Calculated properties

Calculations on SiH<sub>3</sub>-H Si-H oxidation by H<sub>2</sub>O<sub>2</sub> with HF, aqueous (+3 explicit H2O, [preassociated etchant] = 1 M, one-step oxidation) with ωB97M-V/SMD//B3LYP-D4 (remark: this method missed its lab check) yield a ΔG<sub>RC</sub> relative to isolated reactants (T = 25 °C) of 24.7 kJ mol⁻¹, a free energy of activation relative to isolated reactants at 25 °C for silicon–oxygen and hydrogen–oxygen bond formation with silicon–hydrogen and oxygen–oxygen bond cleavage and transfer of 4 H of 139.8 kJ mol⁻¹ and a Gibbs free energy change from the separated reactants to the product complex at 25 °C of -402.7 kJ mol⁻¹.

With LC-ωPBE-D3(BJ)/SMD//B3LYP-D4, we obtain for W-O bond breaking by F⁻(aq) in WO<sub>3</sub> modeled as a WO<sub>2</sub>(OH)-OWO<sub>2</sub>OH cluster (1 M etchant, 4 more waters treated explicitly, bond from the metal to the incoming group forms first) (remark: this method missed its lab check; includes the metal's uptake of water; the metal may hold too few waters; forms with a further bridge, which can be much lower, were left out) a ΔG<sub>RC</sub> relative to isolated reactants (T = 25 °C) of -60.4 kJ mol⁻¹, a Gibbs free energy difference ΔG at 25 °C of transition state 1 (W-F formation accompanied by H transfer) with respect to the sum of the isolated reactants of -40.1 kJ mol⁻¹, a relative free energy ΔG of IM1 at 25 °C (bond still intact, new ligand other than water at the metal centre, separated reactants taken as zero) of -90.7 kJ mol⁻¹, a G(TS2) − G(separated reactants) for H transfer at 25 °C of -51.1 kJ mol⁻¹, a G(INT2) − G(separated reactants) at 25 °C (bond intact, new non-aqua ligand on the metal) of -72.1 kJ mol⁻¹ and a free energy of the third transition state (W-O bond breaking) with respect to the isolated reactants at 25 °C of -53.9 kJ mol⁻¹.

Calculations on the aqueous cleavage of the Si-Si bond of SiH2(SiH3)-SiH3 (a cluster model of silicon) by water (1 further explicit water, in pure water, direct path with no adduct) with ωB97M-V/SMD//B3LYP-D4 (remark: this method missed its lab check) yield a ΔG<sub>RC</sub> relative to isolated reactants (T = 25 °C) of 20.3 kJ mol⁻¹, a relative free energy of the transition state with respect to the separated reactants, Si-O forms, Si-Si breaks and H transfers, 25 °C of 158.5 kJ mol⁻¹ and a Gibbs free energy change from the separated reactants to the product complex at 25 °C of -44.4 kJ mol⁻¹.

Calculations on H<sub>2</sub>O<sub>2</sub>/NH<sub>3</sub>-mediated oxidation of the Ge-Ge bond of GeH(OH)<sub>2</sub>-GeH<sub>3</sub> (cluster model for Ge) in water (3 extra explicit H2O, preassociated etchant at 1 mol/L, multistep oxidation) with ωB97M-V/SMD//B3LYP-D4 (remark: this method missed its lab check) yield a ΔG<sub>RC</sub> relative to isolated reactants (T = 25 °C) of 22.6 kJ mol⁻¹, a ΔG of the adduct intermediate with respect to the separate reactants at 25 °C of 42.7 kJ mol⁻¹, a Gibbs free energy of TS2 (Ge–O formation, Ge–Ge and O–O cleavage, H transfer) relative to the separated reactants at 25 °C of 109.5 kJ mol⁻¹ and a Gibbs free energy change from the separated reactants to the product complex at 25 °C of -351.0 kJ mol⁻¹.

Calculations on F⁻ attack with NH<sub>4</sub>⁺ on the Ge-Ge bond of Ge(GeH<sub>3</sub>)<sub>2</sub>(OH)-GeH<sub>3</sub> in aqueous solution (germanium cluster model) (explicit solvation by 3 extra waters, 1 molar etchant in preassociated form, direct channel, not via an adduct) with r²SCAN-D4/SMD//B3LYP-D4 (remark: this method missed its lab check) yield a ΔG<sub>RC</sub> relative to isolated reactants (T = 25 °C) of 20.3 kJ mol⁻¹, a ΔG(INT) relative to isolated reactants (bond cleaved, new group on central atom, T = 25 °C) of 108.0 kJ mol⁻¹, a G(TS2) − G(separated reactants) for H transfer at 25 °C of 113.3 kJ mol⁻¹ and a Gibbs free energy change from the separated reactants to the product complex at 25 °C of 39.6 kJ mol⁻¹.

With ωB97M-V/SMD//B3LYP-D4, we obtain for Si-Si bond oxidation by H<sub>2</sub>O<sub>2</sub> in water (silicon cluster model Si(SiH<sub>3</sub>)F<sub>2</sub>-SiH<sub>3</sub>) (with 6 extra water molecules treated explicitly, 1 mol L⁻¹ etchant, oxidation via a multistep mechanism) (remark: this method missed its lab check) a ΔG<sub>RC</sub> relative to isolated reactants (T = 25 °C) of 23.8 kJ mol⁻¹, a ΔG of the adduct intermediate with respect to the separate reactants at 25 °C of 29.6 kJ mol⁻¹, a Gibbs energy at 25 °C of the 2nd TS (forming bond Si–O, breaking bonds Si–Si and O–O, 2 hydrogen transfers) minus that of the separated reactants of 64.2 kJ mol⁻¹ and a Gibbs free energy change from the separated reactants to the product complex at 25 °C of -530.1 kJ mol⁻¹.

Calculations on SiF<sub>3</sub>–OSi(OH)<sub>3</sub> + H2O (aqueous Si–O cleavage assisted by HF, SiO<sub>2</sub> cluster model) (plus 3 explicit H2O, etchant conc. 1 M, proceeding associatively) with ωB97M-V/C-PCM//B3LYP-D4 (remark: this method missed its lab check) yield a ΔG<sub>RC</sub> relative to isolated reactants (T = 25 °C) of 25.7 kJ mol⁻¹.

With PBE0-D3(BJ)/SMD//B3LYP-D4, we obtain for HO<sub>2</sub>⁻-mediated oxidation of the Si-Si bond of Si(OH)<sub>3</sub>-Si(SiH<sub>3</sub>)(GeH<sub>3</sub>)<sub>2</sub> (cluster model for SiGe) in water (with 3 extra water molecules treated explicitly, 1 mol L⁻¹ etchant, oxidation via a multistep mechanism) (remark: this method missed its lab check) a ΔG<sub>RC</sub> relative to isolated reactants (T = 25 °C) of -23.5 kJ mol⁻¹, a Gibbs free energy difference ΔG at 25 °C of transition state 1 (Si-O formation accompanied by H transfer) with respect to the sum of the isolated reactants of 22.0 kJ mol⁻¹, a ΔG of the adduct intermediate with respect to the separate reactants at 25 °C of 0.0 kJ mol⁻¹, a Gibbs free energy of TS2 (Si–O formation, Si–Si and O–O cleavage, H transfer) relative to the separated reactants at 25 °C of 12.0 kJ mol⁻¹ and a Gibbs free energy change from the separated reactants to the product complex at 25 °C of -506.8 kJ mol⁻¹.

Calculations on Si–O bond cleavage in the low-k organosilicate cluster model Si(CH<sub>3</sub>)<sub>2</sub>(OH)–OSi(OH)<sub>3</sub> by HF with HCl in aqueous solution (3 additional explicit water molecules, 1 M preassociated etchant, associative pathway) with ωB97M-V/C-PCM//B3LYP-D4 (remark: this method missed its lab check) yield a ΔG<sub>RC</sub> relative to isolated reactants (T = 25 °C) of 0.1 kJ mol⁻¹, a ΔG<sub>TS1</sub> vs. isolated reactants (Si–F bond making plus 2 H transfers, T = 25 °C) of 36.3 kJ mol⁻¹, a ΔG of the adduct intermediate with respect to the separate reactants at 25 °C of 36.6 kJ mol⁻¹, a free energy of the second transition state (Si–O bond breaking and 2 hydrogen transfers) with respect to the isolated reactants at 25 °C of 55.0 kJ mol⁻¹ and a Gibbs free energy change from the separated reactants to the product complex at 25 °C of -10.4 kJ mol⁻¹.

With ωB97M-V/SMD//B3LYP-D4, we obtain for the oxidation of the Si–H bond in the SiGe cluster model SiH<sub>2</sub>(GeH<sub>3</sub>)–H by ClO⁻ in water (with 3 extra water molecules treated explicitly, 1 mol L⁻¹ etchant, oxidation via a multistep mechanism) (remark: this method missed its lab check) a ΔG<sub>RC</sub> relative to isolated reactants (T = 25 °C) of 30.3 kJ mol⁻¹, a Gibbs free energy change at 25 °C from the separated reactants to transition state 1 (Si-O bond-forming step) of 44.3 kJ mol⁻¹, a ΔG of the adduct intermediate with respect to the separate reactants at 25 °C of 40.5 kJ mol⁻¹, a relative Gibbs free energy of transition state 2 vs. separated reactants, H–O bond forming, Si–H and O–Cl bonds breaking, at 25 °C of 93.3 kJ mol⁻¹ and a Gibbs free energy change from the separated reactants to the product complex at 25 °C of -370.5 kJ mol⁻¹.

Calculations on Ge–Si bond cleavage in Ge(SiH<sub>3</sub>)(OH)<sub>2</sub>-SiH<sub>3</sub> (a cluster model of SiGe) by OH⁻ in aqueous solution (plus 4 explicit H2O, etchant conc. 1 M, proceeding associatively) with LC-ωPBE-D3(BJ)/SMD//B3LYP-D4 (remark: this method missed its lab check) yield a ΔG<sub>RC</sub> relative to isolated reactants (T = 25 °C) of 2.4 kJ mol⁻¹, a Gibbs free energy difference ΔG at 25 °C of transition state 1 (Ge-O formation accompanied by H transfer) with respect to the sum of the isolated reactants of 31.9 kJ mol⁻¹, a Gibbs free energy of the first intermediate (adduct) relative to the separated reactants at 25 °C of 22.8 kJ mol⁻¹, a ΔG of TS2 vs. separated reactants (Ge–Si cleavage, 25 °C) of 88.7 kJ mol⁻¹, a Gibbs free energy of the second intermediate (bond cleaved, new group on the central atom) relative to the separated reactants at 25 °C of 78.5 kJ mol⁻¹ and a Gibbs free energy of TS3 (H transfer) relative to the separated reactants at 25 °C of 82.8 kJ mol⁻¹.

Calculations on the aqueous oxidation of the Si-Si bond of SiH(SiH3)F-SiH3 (a cluster model of silicon) by H2O2 with F⁻ (3 further explicit waters, etchant at 1 mol/L, its parts already together, multistep oxidation) with LC-ωPBE-D3(BJ)/SMD//B3LYP-D4 (remark: this method missed its lab check) yield a ΔG<sub>RC</sub> relative to isolated reactants (T = 25 °C) of 12.8 kJ mol⁻¹, a ΔG of the adduct intermediate with respect to the separate reactants at 25 °C of 20.7 kJ mol⁻¹, a Gibbs energy at 25 °C of the 2nd TS (forming bond Si–O, breaking bonds Si–Si and O–O, 3 hydrogen transfers) minus that of the separated reactants of 68.0 kJ mol⁻¹ and a Gibbs free energy change from the separated reactants to the product complex at 25 °C of -520.9 kJ mol⁻¹.

With PBE0-D3(BJ)/SMD//B3LYP-D4, we obtain for the aqueous cleavage of the Ge-Ge bond of GeH3-GeH3 (a cluster model of germanium) by NH2O⁻ (1 M etchant, +3 explicit H2O, direct reaction, no adduct formed) (remark: this method missed its lab check) a ΔG<sub>RC</sub> relative to isolated reactants (T = 25 °C) of 27.2 kJ mol⁻¹, a ΔG(INT) relative to isolated reactants (bond cleaved, new group on central atom, T = 25 °C) of 80.2 kJ mol⁻¹, a free energy of the second transition state (Ge–O bond formation and hydrogen transfer) with respect to the isolated reactants at 25 °C of 119.4 kJ mol⁻¹ and a Gibbs free energy change from the separated reactants to the product complex at 25 °C of 48.1 kJ mol⁻¹.

With PBE0-D3(BJ)/SMD//B3LYP-D4, we obtain for the aqueous oxidation of the Si-H bond of Si-H at a corner of a ten-atom cage cut from silicon and capped with H, as on a (111) face (a cluster model of silicon) by H2O2 with HCl (3 further explicit waters, etchant at 1 mol/L, its parts already together, one-step oxidation) (remark: this method missed its lab check) a ΔG<sub>RC</sub> relative to isolated reactants (T = 25 °C) of 33.8 kJ mol⁻¹, a free energy of activation relative to isolated reactants at 25 °C for silicon–oxygen and hydrogen–oxygen bond formation with silicon–hydrogen and oxygen–oxygen bond cleavage and transfer of 2 H of 114.4 kJ mol⁻¹ and a Gibbs free energy change from the separated reactants to the product complex at 25 °C of -393.6 kJ mol⁻¹.

Calculations on aqueous-phase Si–O bond cleavage by H2O in a Si(CH<sub>3</sub>)(OH)<sub>2</sub>-OSiH<sub>3</sub> cluster model of low-k organosilicate glass (no added explicit waters, c(etchant) = 1 mol dm⁻³, via an associative pathway) with LC-ωPBE-D3(BJ)/SMD//B3LYP-D4 (remark: this method missed its lab check) yield a ΔG<sub>RC</sub> relative to isolated reactants (T = 25 °C) of 9.0 kJ mol⁻¹, a Gibbs free energy change at 25 °C from the separated reactants to transition state 1 (Si-O bond-forming step) of 125.8 kJ mol⁻¹, a ΔG of the adduct intermediate with respect to the separate reactants at 25 °C of 118.7 kJ mol⁻¹, a ΔG‡ of the second TS (Si–O scission with H transfer, 25 °C) measured from the separated reactants of 153.4 kJ mol⁻¹ and a Gibbs free energy change from the separated reactants to the product complex at 25 °C of 30.1 kJ mol⁻¹.

Calculations on Si–O bond cleavage in Si(OSiH<sub>3</sub>)(OH)<sub>2</sub>-OH (a cluster model of SiO<sub>2</sub>) by H<sub>2</sub>PO<sub>4</sub>⁻ in aqueous solution (plus 3 explicit H2O, etchant conc. 1 M, proceeding associatively) with PBE0-D3(BJ)/SMD//B3LYP-D4 (remark: this method missed its lab check) yield a ΔG<sub>RC</sub> relative to isolated reactants (T = 25 °C) of 0.1 kJ mol⁻¹, a Gibbs free energy change at 25 °C from the separated reactants to transition state 1 (Si-O bond-forming step) of 41.7 kJ mol⁻¹, a Gibbs free energy of the first intermediate (adduct) relative to the separated reactants at 25 °C of 31.6 kJ mol⁻¹, a G(TS2) − G(separated reactants) for H transfer at 25 °C of 42.1 kJ mol⁻¹, a Gibbs free energy of the second intermediate (adduct) relative to the separated reactants at 25 °C of 42.3 kJ mol⁻¹ and a free energy of the third transition state (Si-O bond breaking) with respect to the isolated reactants at 25 °C of 49.7 kJ mol⁻¹.

Calculations on hydrolytic cleavage of the tin–oxygen bond of the SnO<sub>2</sub> model compound Sn(OH)F<sub>2</sub>-OSn(OH)<sub>3</sub> by H<sub>3</sub>O⁺ in aqueous acid (1 M etchant, +3 explicit H2O, hydrolytic cleavage) with ωB97M-V/C-PCM//B3LYP-D4 (remark: this method missed its lab check; includes the metal's uptake of water; the metal may hold too few waters; forms with a further bridge, which can be much lower, were left out) yield a ΔG<sub>RC</sub> relative to isolated reactants (T = 25 °C) of -144.1 kJ mol⁻¹, a ΔG‡ (Sn–O cleavage, 25 °C, vs. separated reactants) of -77.4 kJ mol⁻¹ and a Gibbs free energy change from the separated reactants to the product complex at 25 °C of -96.2 kJ mol⁻¹.

With r²SCAN-D4/SMD//B3LYP-D4, we obtain for the aqueous cleavage of the Si-O bond of Si(OH)2F-OSi(OH)3 (a cluster model of SiO2) by H3PO4 (4 further explicit waters, etchant at 1 mol/L, associative path) (remark: this method missed its lab check) a ΔG<sub>RC</sub> relative to isolated reactants (T = 25 °C) of -3.3 kJ mol⁻¹, a Gibbs free energy difference ΔG at 25 °C of transition state 1 (Si-O formation accompanied by H transfer) with respect to the sum of the isolated reactants of 24.9 kJ mol⁻¹, a Gibbs free energy of the first intermediate (adduct) relative to the separated reactants at 25 °C of 14.8 kJ mol⁻¹, a G(TS2) − G(separated reactants) for H transfer at 25 °C of 44.8 kJ mol⁻¹, a Gibbs free energy of the second intermediate (adduct) relative to the separated reactants at 25 °C of 48.5 kJ mol⁻¹ and a free energy of the third transition state (Si-O bond breaking) with respect to the isolated reactants at 25 °C of 49.8 kJ mol⁻¹.

Calculations on the aqueous-phase reaction of F⁻ with SiH<sub>2</sub>(SiH<sub>3</sub>)-SiH<sub>3</sub> (Si cluster model) that breaks the Si-Si bond (plus 6 explicit H2O, etchant conc. 1 M, proceeding associatively) with ωB97M-V/SMD//B3LYP-D4 (remark: this method missed its lab check) yield a ΔG<sub>RC</sub> relative to isolated reactants (T = 25 °C) of 24.4 kJ mol⁻¹, a Gibbs free energy change at 25 °C from the separated reactants to transition state 1 (Si-F bond-forming step) of 57.9 kJ mol⁻¹, a Gibbs free energy of the first intermediate (adduct) relative to the separated reactants at 25 °C of 48.4 kJ mol⁻¹, a Gibbs free energy of the second intermediate (bond cleaved, new group on the central atom) relative to the separated reactants at 25 °C of 85.9 kJ mol⁻¹, a relative free energy ΔG of the bond-cleaved intermediate Int3 bearing a new group on the centre at 25 °C (separated reactants taken as zero) of 82.4 kJ mol⁻¹ and a ΔG‡ of TS4 measured from the separated reactants at 25 °C (step with 2 H transfers) of 100.3 kJ mol⁻¹.

Calculations on H<sub>2</sub>O<sub>2</sub>-mediated oxidation of the SiGe model compound Ge(GeH<sub>3</sub>)(SiH<sub>3</sub>)<sub>2</sub>–H at the Ge–H bond in water (etchant conc. 1 M, single-step oxidation, 3 added explicit H₂O) with PBE0-D3(BJ)/SMD//B3LYP-D4 (remark: this method missed its lab check) yield a ΔG<sub>RC</sub> relative to isolated reactants (T = 25 °C) of 27.2 kJ mol⁻¹, a free-energy barrier relative to infinitely separated reactants, Ge-O forms, H-O forms, Ge-H breaks, O-O breaks, H transfer, 25 °C of 123.3 kJ mol⁻¹ and a Gibbs free energy change from the separated reactants to the product complex at 25 °C of -327.7 kJ mol⁻¹.

With ωB97M-V/C-PCM//B3LYP-D4, we obtain for the aqueous cleavage of the Sn-O bond of Sn(OH)3-OSn(OH)3 (a cluster model of SnO2) by acid hydrolysis with H3O⁺ (3 further explicit waters, etchant at 1 mol/L, hydrolysis) (remark: this method missed its lab check; includes the metal's uptake of water; the metal may hold too few waters; forms with a further bridge, which can be much lower, were left out) a ΔG<sub>RC</sub> relative to isolated reactants (T = 25 °C) of -99.4 kJ mol⁻¹ and a ΔG‡ (Sn–O cleavage, 25 °C, vs. separated reactants) of -44.7 kJ mol⁻¹.

With ωB97M-V/C-PCM//B3LYP-D4, we obtain for the aqueous cleavage of the Ge-O bond of Ge(OGeH3)(OH)2-OGeH3 (a cluster model of GeO2) by acid hydrolysis with H3O⁺ (3 further explicit waters, etchant at 1 mol/L, associative path) (remark: this method missed its lab check; probably too high, as the hydronium must stay beside the bond) a ΔG<sub>RC</sub> relative to isolated reactants (T = 25 °C) of 31.5 kJ mol⁻¹, a Gibbs free energy difference ΔG at 25 °C of transition state 1 (Ge-O formation accompanied by H transfer) with respect to the sum of the isolated reactants of 39.4 kJ mol⁻¹, a Gibbs free energy of the first intermediate (adduct) relative to the separated reactants at 25 °C of 36.2 kJ mol⁻¹, a Gibbs free energy of the second intermediate (adduct) relative to the separated reactants at 25 °C of 50.1 kJ mol⁻¹, a free energy of the third transition state (Ge-O bond breaking) with respect to the isolated reactants at 25 °C of 52.5 kJ mol⁻¹ and a Gibbs free energy change from the separated reactants to the product complex at 25 °C of 36.7 kJ mol⁻¹.

With ωB97M-V/C-PCM//B3LYP-D4, we obtain for the aqueous oxidation of the Si-H bond of Si-H at a corner of a ten-atom cage cut from silicon and capped with H, as on a (111) face (a cluster model of silicon) by peracetic acid with HF (+3 explicit H2O, [preassociated etchant] = 1 M, one-step oxidation) (remark: this method missed its lab check) a ΔG<sub>RC</sub> relative to isolated reactants (T = 25 °C) of 35.2 kJ mol⁻¹, a free energy of activation relative to isolated reactants at 25 °C for silicon–oxygen and hydrogen–oxygen bond formation with silicon–hydrogen and oxygen–oxygen bond cleavage and transfer of 2 H of 142.6 kJ mol⁻¹ and a Gibbs free energy change from the separated reactants to the product complex at 25 °C of -375.1 kJ mol⁻¹.

With ωB97M-V/C-PCM//B3LYP-D4, we obtain for the aqueous cleavage of the Si-H bond of Si(GeH3)3-H (a cluster model of SiGe) by OH⁻ with N(CH3)4⁺ (3 further explicit waters, etchant at 1 mol/L, its parts already together, associative path) (remark: this method missed its lab check) a ΔG<sub>RC</sub> relative to isolated reactants (T = 25 °C) of 36.4 kJ mol⁻¹, a Gibbs free energy change at 25 °C from the separated reactants to transition state 1 (Si-O bond-forming step) of 39.0 kJ mol⁻¹, a ΔG of the adduct intermediate with respect to the separate reactants at 25 °C of 8.7 kJ mol⁻¹, a free energy of the second transition state (Si–H bond breaking and hydrogen transfer) with respect to the isolated reactants at 25 °C of 85.5 kJ mol⁻¹ and a Gibbs free energy change from the separated reactants to the product complex at 25 °C of -68.0 kJ mol⁻¹.